{"formula": "Ti2MoGe2", "sg": "P4/mbm", "case": "(101) surface, 12.3 Å film", "xc": "SOGGA", "WF [eV]": 3.98}
{"formula": "Ti2NbAl5(100) slab", "sg": "I4/mmm, No. 139", "case": "5.9 Å film", "xc": "r2SCAN", "WF [eV]": 4.34}
{"formula": "Ca5Ag(100) slab", "sg": "C2/m, No. 12", "case": "12.1 Å film", "xc": "PBEsol+D3", "WF [eV]": 2.91}
{"formula": "Mg3Pt2PdGa3(10-10) slab", "sg": "P-62m, No. 189", "case": "6.0 Å film", "xc": "HSE06", "remark": "doubtful", "WF [eV]": 3.85}
{"formula": "Zr3Nb2N5", "sg": "C2/m", "case": "(110) surface, 12.0 Å film", "xc": "BEEF-vdW", "WF [eV]": 3.71}
{"formula": "HfMoN2(100) slab", "sg": "Pnma, No. 62", "case": "13.6 Å film", "xc": "vdW-DF2", "WF [eV]": 4.77}
{"formula": "TiCl3", "case": "nanosheet", "xc": "AM05", "WF [eV]": 4.90}
{"formula": "PtCu3(0001) slab", "sg": "P63/mmc, No. 194", "case": "10.6 Å film", "xc": "LDA", "WF [eV]": 5.49}
{"formula": "Sc6Ir5Pt(010) slab", "sg": "Cmmm, No. 65", "case": "19.9 Å film", "xc": "PBEsol", "WF [eV]": 4.09}
{"formula": "HfNb4N5(100) slab", "sg": "I4/m, No. 87", "case": "3.5 Å film", "xc": "r²SCAN+SOC", "WF [eV]": 3.38}
{"formula": "Au3In3Sn2(110) slab", "sg": "Pmm2, No. 25", "case": "7.1 Å film", "xc": "PBEsol", "WF [eV]": 4.35}
{"formula": "Hf2Ga2Al(100) slab", "sg": "Fdd2, No. 43", "case": "11.6 Å film", "xc": "HSE06", "WF [eV]": 4.00}
{"formula": "Co2Al3(10-11) slab", "sg": "R-3m, No. 166", "case": "4.7 Å film", "xc": "r2SCAN", "WF [eV]": 4.13}
{"formula": "LaRhSn2(001) slab", "sg": "Cmcm, No. 63", "case": "9.2 Å film", "xc": "r²SCAN+SOC", "WF [eV]": 4.10}
{"formula": "TiIn(001) slab", "sg": "Pmma, No. 51", "case": "10.2 Å film", "xc": "mTASK", "WF [eV]": 4.44}
{"formula": "Mg3La4Co2(110) slab", "sg": "P2/m, No. 10", "case": "9.9 Å film", "xc": "r2SCAN", "WF [eV]": 2.79}